Computed values

beta-cristobalite silica (#122), +1% strain applied along the [100] axis
functional: mBEEF
energy relative to the unstrained cell: 0.116 meV/atom
uniaxial stress, positive in tension: 0.757 GPa

LaRu₂Si₂N (#139), -1.5% strain applied along the [110] axis
functional: PET-OMat-S (machine-learned potential)
energy relative to the unstrained cell: 1.924 meV/atom
uniaxial stress, positive in tension: -2.481 GPa